Simulation summary

compound, symmetry, system, functional, remark, principal ⁷⁵As hyperfine value (smallest in size) [MHz], principal ⁷⁵As hyperfine value (middle in size) [MHz], principal ⁷⁵As hyperfine value (largest in size) [MHz]
zinc-blende GaAs, "F-43m, no. 216", "arsenic-site nitrogen next to a vacancy on the gallium sublattice, charge -1, spin 1, about Cs symmetry, nucleus: As with 4 Ga at 2.45 to 2.48 Å, 4.08 Å from the atom with the most spin, mean of 2 alike", DFT-HSE06, the isotropic part lacks core polarization; in a test radical the isotropic part was over 25% off the all-electron value, 1.11, 1.66, 27.4